Calculated properties

* Ca5Ag intermetallic (space group C2/m): DFT-r2SCAN ⟨q_Bader⟩(Ag) -2.69 e
* K2Co2PtO6 (potassium cobalt platinum oxide) (space group C2/m): r2SCAN+U DOS effective mass md* of the conduction band 4.9 mₑ, 300 K effective density of conduction-band states NC 2.7e+20 cm^-3, spacing of the two lowest CBs 0.05 eV, hole effective mass mp* 3.7 mₑ, mdh* 11 mₑ, effective valence band density of states (300 K) 9.1e+20 cm^-3
* CrRhTe4 (chromium rhodium telluride) (space group P2/m): r2SCAN+rVV10 modulus of rigidity (G) 16.8 GPa, Young modulus 45.1 GPa, lateral contraction ratio ν 0.34, density 7.36 g/cc, bulk modulus 45.4 GPa, Ranganathan–Ostoja-Starzewski anisotropy index 1.7
* CaNi2Sb2 (calcium nickel antimonide) (space group P4/nmm): DFT-r2SCAN density 6.76 g/cc
* spinel Cu2GeO4: DFT-r2SCAN modulus of rigidity (G) 55.2 GPa, Young modulus 142 GPa, lateral contraction ratio ν 0.28, density 5.79 g/cc, bulk modulus 69.4 GPa, Ranganathan–Ostoja-Starzewski anisotropy index 3.1
* ScTiW2C3 (space group Cm): DFT-r2SCAN CIELAB lightness 76, CIELAB a* -1, b* 3, C* value in CIELAB color space 3
* L12 Mn3Ge: DFT-r2SCAN (remark: metallic, and in good metals electrons carry most of the heat) K/G 1.24, longitudinal sound velocity 4.94 km/s, shear wave velocity 3.08 km/s, average sound speed v_avg 3.39 km/s, θD 421 K, minimum lattice thermal conductivity 1.1 W/m·K
* MgCo2(PO4)2F2 (space group P-1): DFT-HSE06 calculated Eg 2.4 eV